First-principles data

Formula & Space group & Case & Functional & Electron affinity [eV] \\
\hline
Ga2AsBi & P3m1 & (11-20) surface, 6.5 Å film & PBEsol+D3(BJ) & 4.43 \\